DFT results

According to vdW-DF3-opt1, the (001) surface of thallium zinc chloride (TlZnCl3) [C2/m] (19.4 Å film) (remark: doubtful: the cell may not be fully relaxed) has an electron affinity of 3.21 eV.
According to GGA-PBEsol, the (100) surface of Sr2In3Bi2 intermetallic [C2/m] (11.2 Å film) has a work function φ of 3.66 eV.